{"formula": "Ba2O2Te", "sg": "C2/m, no. 12", "xc": "MACE-MPA-0 (machine-learned potential)", "heat of formation [eV atom⁻¹]": -1.83}
{"formula": "NbPt", "sg": "Pmma", "xc": "hybrid DFT (HSE06)", "remark": "doubtful: it includes the strain energy of another functional's geometry", "heat of formation [eV atom⁻¹]": -0.76}
{"formula": "Zr3Pd", "sg": "Pm-3n, no. 223", "xc": "DFT (PBEsol)", "heat of formation [eV atom⁻¹]": -0.33}
{"formula": "BaCdPt2Ga", "sg": "I-4m2", "xc": "DFT (r2SCAN)", "heat of formation [eV atom⁻¹]": -0.70}
{"formula": "TiWC", "sg": "Cm", "xc": "DFT-LDA", "remark": "doubtful: it includes the strain energy of another functional's geometry", "heat of formation [eV atom⁻¹]": -0.52}
{"formula": "SnZn3SSe3", "sg": "Pmm2, no. 25", "xc": "AM05", "remark": "doubtful: it includes the strain energy of another functional's geometry", "heat of formation [eV atom⁻¹]": -0.47}
{"formula": "Pd3Au", "sg": "Pmm2, no. 25", "xc": "MACE-MPA-0 (machine-learned potential)", "heat of formation [eV atom⁻¹]": -0.02}
{"formula": "LiAgAl2Se4", "sg": "I-4, no. 82", "xc": "DFT (r2SCAN)", "heat of formation [eV atom⁻¹]": -1.01}
{"formula": "Na2CdZrO4", "sg": "I-4, no. 82", "xc": "DFT (r2SCAN)", "heat of formation [eV atom⁻¹]": -2.26}
{"formula": "SnPtS3Se", "sg": "C2/m", "xc": "PET-OMAD-S (machine-learned potential)", "heat of formation [eV atom⁻¹]": -0.44}
{"formula": "Ti3VO6", "sg": "R3", "xc": "DFT (r2SCAN)", "heat of formation [eV atom⁻¹]": -3.08}
{"formula": "Nb6Mn4AgPd", "sg": "I4/mmm, no. 139", "xc": "MS0", "heat of formation [eV atom⁻¹]": -0.11}